Calculated properties

## Fe13Ni (Amm2), (100) in-plane biaxial strain of +0.75%
r²SCAN results
remark: doubtful: it relaxed to a cell whose proportions differ from the given one's by over 8%
mean density of states in a window of roughly ±0.4 eV centred on E_F: 0.758 states/eV per atom
spin polarization near the Fermi level: -65.35 %
maximum site-projected spin moment: 2.938 μ_B
total energy per atom referenced to zero strain: 1.578 meV per atom
half-trace of the in-plane stress tensor (compression negative): 2.793 GPa

## LaO4Y2 (Cmcm)
r2SCAN-L results
remark: doubtful: the average over energy may be far from the value at the Fermi level itself, and can even change the other way
mean density of states in a window of roughly ±0.4 eV centred on E_F: 0.236 states/eV per atom

## Zr2CrMnCo2 (Cmcm)
DFT-LDA results
mean density of states in a window of roughly ±0.4 eV centred on E_F: 1.303 states/eV per atom
spin polarization near the Fermi level: -4.38 %
maximum site-projected spin moment: 1.070 μ_B

## Cu3Pd8 (C2/m)
v2-sregTM results
mean density of states in a window of roughly ±0.4 eV centred on E_F: 1.234 states/eV per atom

## Cr3WB4 (Pc), +1.2% biaxial strain in the (001) plane
r²SCAN results
mean density of states in a window of roughly ±0.4 eV centred on E_F: 0.550 states/eV per atom
total energy per atom referenced to zero strain: 5.264 meV per atom
half-trace of the in-plane stress tensor (compression negative): 7.805 GPa

## Ag2GeSSe2 (Cmc21)
rVV10 results
mean density of states in a window of roughly ±0.4 eV centred on E_F: 0.117 states/eV per atom

## Ta2MoWSi2C6 (Cm), +2.4% biaxial strain in the (001) plane
LDA+SOC results
mean density of states in a window of roughly ±0.4 eV centred on E_F: 0.453 states/eV per atom

## URh2Ge2 (I4/mmm), +1.6% uniaxial strain along [100]
PBEsol+SOC results
mean density of states in a window of roughly ±0.4 eV centred on E_F: 1.391 states/eV per atom
maximum site-projected spin moment: 1.598 μ_B
maximum on-site orbital magnetic moment (absolute value): 2.676 μ_B

## TiNbRh6In4 (Cmmm)
r²SCAN results
mean density of states in a window of roughly ±0.4 eV centred on E_F: 0.634 states/eV per atom
energy difference ΔE with respect to the I4/mmm ordered configuration: -0.302 meV per atom

## NbS8Se2Sn4 (P3m1), +4.5% shear, axes [11-20] and [0001]
rev-vdW-DF2 results
mean density of states in a window of roughly ±0.4 eV centred on E_F: 0.181 states/eV per atom
total energy per atom referenced to zero strain: 1.628 meV per atom
shearing stress: 0.501 GPa

## Mn2FeAl5 (Amm2)
r²SCAN results
mean density of states in a window of roughly ±0.4 eV centred on E_F: 0.412 states/eV per atom
spin polarization near the Fermi level: -21.44 %
maximum site-projected spin moment: 2.696 μ_B

## Co5Si6 (Immm)
HSEsol results
mean density of states in a window of roughly ±0.4 eV centred on E_F: 0.127 states/eV per atom
spin polarization near the Fermi level: 36.51 %
maximum site-projected spin moment: 1.199 μ_B

## Ti2W2CoPt3Si8 (C2/m), at 4 GPa
GAM results
mean density of states in a window of roughly ±0.4 eV centred on E_F: 0.453 states/eV per atom

## AuCCrSc2 (Cmmm), spin spiral, turn angle 120°
r²SCAN results
mean density of states in a window of roughly ±0.4 eV centred on E_F: 0.459 states/eV per atom
maximum site-projected spin moment: 2.238 μ_B

## In2PSr4 (I41/amd)
GGA-PBEsol results
mean density of states in a window of roughly ±0.4 eV centred on E_F: 0.614 states/eV per atom

## FeCo3Ni3 (P63/m), -3.6% biaxial strain in the (0001) plane
r²SCAN results
mean density of states in a window of roughly ±0.4 eV centred on E_F: 0.620 states/eV per atom
spin polarization near the Fermi level: -58.54 %
maximum site-projected spin moment: 2.913 μ_B
total energy per atom referenced to zero strain: 46.46 meV per atom
half-trace of the in-plane stress tensor (compression negative): -21.17 GPa